Simulation summary

Calculations on ordered Cd₀.₂₅Zn₀.₇₅Se (space group Pm) with DFT-PBEsol (remark: without LO-TO splitting) yield an ω_max(Γ) of 225 cm⁻¹. Calculations on PbCd₄S₃Te₂ (space group R3m) with DFT-r2SCAN (remark: without LO-TO splitting) yield an ω_max(Γ) of 286 cm⁻¹. With DFT-r2SCAN, we obtain for Ta₄CO (space group C2/m) (on the lattice of Ta4CN) (remark: without LO-TO splitting) an ω_max(Γ) of 659 cm⁻¹. With EAM (force field), we obtain for Ag4Al3 (space group Immm) (-2% biaxial strain in the (001) plane) (remark: doubtful: it relaxed to a cell whose proportions differ from the given one's by over 8%; without LO-TO splitting) an ω_max(Γ) of 271 cm⁻¹. With PET-OMAD-S (machine-learned potential), we obtain for HfSi2GeO8 (space group Cmmm) (remark: without LO-TO splitting) an ω_max(Γ) of 880 cm⁻¹. Calculations on AlPd (space group Pmmn) with DFT-r2SCAN (remark: without LO-TO splitting) yield an ω_max(Γ) of 310 cm⁻¹. With DFT-PBEsol, we obtain for AuPtCa₂P₂ (space group P6̄m2) (remark: without LO-TO splitting) an ω_max(Γ) of 316 cm⁻¹. With DFT-HSE06, we obtain for L12 GaFe₃ (+2% biaxial strain in the (001) plane) (remark: without LO-TO splitting) an ω_max(Γ) of 295 cm⁻¹. Calculations on C₂INO (space group P1̄) with r²SCAN+D3(BJ)-ATM (remark: without LO-TO splitting) yield an ω_max(Γ) of 2276 cm⁻¹. Calculations on CuPd₅ (space group P4/mmm) with DFT-PBEsol (remark: without LO-TO splitting) yield an ω_max(Γ) of 239 cm⁻¹. Calculations on AgZnZr₆ (space group Pm3̄) with MACE-MPA-0 (machine-learned potential) (remark: without LO-TO splitting) yield an ω_max(Γ) of 146 cm⁻¹. Calculations on Na3AuSe2 (space group R-3c) with PET-OMat-S (machine-learned potential) (remark: without LO-TO splitting) yield an ω_max(Γ) of 237 cm⁻¹. Calculations on GaScLi₂Te₄ (space group I4̄) with DFT-PBEsol (remark: without LO-TO splitting) yield an ω_max(Γ) of 308 cm⁻¹. With DFT-PBEsol, we obtain for Sr₄TeSI₂ (space group P2/m) (remark: without LO-TO splitting) an ω_max(Γ) of 219 cm⁻¹. With DFT-HSE06, we obtain for NaPt2S3 (space group R-3m) (on the lattice of NaPt2Se3) (remark: without LO-TO splitting) an ω_max(Γ) of 359 cm⁻¹. Calculations on InBN2 (space group P-4m2) with SevenNet-l3i5+D3(BJ) (machine-learned potential) (remark: without LO-TO splitting) yield an ω_max(Γ) of 845 cm⁻¹. Calculations on Al2Se2Te (space group I41md) (-3% uniaxial strain along [100]) with DFT-PBEsol (remark: without LO-TO splitting) yield an ω_max(Γ) of 432 cm⁻¹. Calculations on RhPd₅V₂ (space group I4/mmm) with DFT-r2SCAN (remark: doubtful; without LO-TO splitting) yield an ω_max(Γ) of 255 cm⁻¹. Calculations on ordered Cd₀.₂₅Zn₀.₇₅Te (space group R3m) with DFT-r2SCAN (remark: without LO-TO splitting) yield an ω_max(Γ) of 192 cm⁻¹. With DFT-HSE06, we obtain for RuSrP (space group P4/nmm) (-2.4% biaxial strain in the (001) plane, other dimensions held) (remark: without LO-TO splitting) an ω_max(Γ) of 396 cm⁻¹. Calculations on Mn₂SrNAs (space group Cmcm) (on the lattice of CaMn2NAs) with DFT-r2SCAN (remark: without LO-TO splitting) yield an ω_max(Γ) of 716 cm⁻¹. With DFT-PBEsol, we obtain for TlCr₂ (space group I4/mmm) (remark: without LO-TO splitting) an ω_max(Γ) of 334 cm⁻¹. With DFT (LDA), we obtain for Hf2MoRu (space group P4/mmm) (remark: without LO-TO splitting) an ω_max(Γ) of 216 cm⁻¹. With PET-OMat-S (machine-learned potential), we obtain for SnInAg (space group Ima2) (remark: without LO-TO splitting) an ω_max(Γ) of 148 cm⁻¹. With rVV10, we obtain for ZrTa3Si4Te4 (space group I4mm) (+2.4% biaxial strain in the (001) plane) (remark: without LO-TO splitting) an ω_max(Γ) of 360 cm⁻¹. With DFT-PBEsol, we obtain for Rb₂HOBr (space group P2₁/m) (-1% uniaxial strain along [001]) (remark: without LO-TO splitting) an ω_max(Γ) of 3641 cm⁻¹. With PET-OMat-S (machine-learned potential), we obtain for NbP₂ (space group C2/m) (+2.4% uniaxial strain along [010]) (remark: without LO-TO splitting) an ω_max(Γ) of 395 cm⁻¹. With HISS, we obtain for AgY₂Cd (space group P4/mmm) (-1.2% biaxial strain in the (001) plane) (remark: without LO-TO splitting) an ω_max(Γ) of 156 cm⁻¹. Calculations on SrLa2Au (space group P4mm) with DFT-PBEsol (remark: without LO-TO splitting) yield an ω_max(Γ) of 113 cm⁻¹. Calculations on GeBiTe₂Se (space group C2) (+0.5% biaxial strain in the (001) plane) with rVV10 (remark: without LO-TO splitting) yield an ω_max(Γ) of 272 cm⁻¹. Calculations on SnZnF₆ (space group R3̄) with DFT-PBEsol (remark: without LO-TO splitting) yield an ω_max(Γ) of 596 cm⁻¹. With N12, we obtain for GaInNAs (space group R3m) (remark: without LO-TO splitting) an ω_max(Γ) of 556 cm⁻¹.